DFT results

AgAl3NiPt(11-20) (No. 156), film thickness 7.2 Å by DFT-HSE06 (remark: doubtful) → density of states within about 0.2 eV of the Fermi level 0.320 states/eV per atom
half-Heusler AsHfRh, neutral Rh self-interstitial, 24-atom simulation cell by vdW-DF-C09 → net spin moment of the cell 1.074 μB, largest spin moment on one atom 0.443 μB
KRhF6, (11-20) film, about 8 Å thick, with Cl for the outermost F by DFT-r2SCAN → electron affinity 6.82 eV
MgAl2O4 (Cmcm), Cd substituting for Mg, 1 in 6 by PBE0 → calculated widest gap near the Fermi level 7.065 eV, calculated gap between filled and empty levels 7.065 eV